Simulation summary

rev-vdW-DF2 run on β-Si3N4(0001) surface terminated with 6.0 NH2 and 6.0 NH per nm², band of the Si-N stretch of NH2 bonded to Si (mixed with the motion of the slab's own bonds; one mode per cell) at the reacting site before the step N-H* + SiMe3Cl → N-SiMe2Cl* + CH4, 1.5 nm² cell (remark: such values missed their lab check in r2SCAN+rVV10) finished: vibrational frequency in the harmonic approximation = 813 cm^-1
r²SCAN+rVV10 run on a-SiO2 terminated by OH at an areal density of 4.1 nm⁻², band of the symmetric C-H stretch of CH3 bonded to N (2 modes per cell) at the reacting site before the step O-H* + O-SiMe2(NMe2)* → (O)2SiMe2* + HNMe2 (earlier: SiMe2(NMe2)2 binds at O-H and loses NMe2 as HNMe2), 1.5 nm² cell (remark: such values missed their lab check in r2SCAN+rVV10; one small patch, and a learned potential made the glass) finished: mean harmonic wavenumber weighted by IR intensity = 2959 cm^-1, Morse-corrected vibrational frequency = 2787 cm^-1, harmonic frequency with H replaced by D = 2133 cm^-1
PBEsol run on pristine Ru(0001), band of the C-H stretch of CH3 bonded to N (the highest in wavenumber of 5 such; one mode per cell) at the reacting site after the step Hf(NMe2)4 → Hf(NMe2)3* + NMe2*, 1.0 nm² cell (remark: such values missed their lab check in r2SCAN+rVV10; the product may have lower forms) finished: vibrational frequency in the harmonic approximation = 3022 cm^-1
rev-vdW-DF2 run on clean Si(111)-2×2 with adatoms, band of the antisymmetric C-H stretch of CH3 bonded to Si (2 modes per cell) at the reacting site after the step SiH3CH3(g) → SiH2CH3* + H* (at an adatom and the nearest rest atom (bare Si and bare Si)), 1.5 nm² cell (remark: the product may have lower forms) finished: mean harmonic wavenumber weighted by IR intensity = 3011 cm^-1